[transition-state theory on rev-vdW-DF2//r2SCAN+rVV10] amorphous SiO2 film surface with an areal OH density of 4.1/nm², tris(cyclopentadienyl)lanthanum adsorbed, lateral cell area 1.45 nm², under 10 Pa of gas (remark: not checked against measurements; one patch of a glass that a learned potential made; the slab has a lower form): log10 of the fractional coverage of physisorbed or chemisorbed intact molecules in equilibrium with the gas at 250 °C, not counting reactions = -1.5
[RPBE//r2SCAN+rVV10] silicon (100)-(2×1) with a single bromine on each dimer atom, etch step (*Si)SiBr3 + *Si-Br → *Si-*Si + SiBr4(g), where the two that stay were already bonded before the step (SiBr4 leaving, with a neighbour's Br; once the site has reacted with 2 HBr), surface area of 1.18 nm² per cell (remark: not checked against measurements; includes the strain of a crowded layer): reaction energy to separated products at the most favourable site found = -2.06 eV, ΔE_rxn (to adsorbed products) = -1.45 eV
[ωB97M(2)//PBE0-D3(BJ)] the gas-phase reaction TeMe2 → TeMe + Me (remark: spin-orbit coupling is treated only roughly): bond strength as the dissociation enthalpy at T = 298 K = 225.2 kJ mol⁻¹
[r2SCAN] glassy InGaZnO4, O atom (bonded to 2 In and 1 Ga; 3.48 Å from the defect) at interstitial H (charge -1; as a hydroxyl; nearest metals Zn at 2.6 Å, Zn at 2.7 Å, In at 2.7 Å, In at 2.9 Å and Zn at 3.4 Å) (remark: such values missed their lab check; a learned potential made the glass; it may ionize in a larger cell; metals trap two of the electrons, and in HSE06 such forms are almost never as stable as charge +1): ¹⁷O quadrupole coupling constant (C_Q) = 5.86 MHz, quadrupolar asymmetry parameter ηQ = 0.33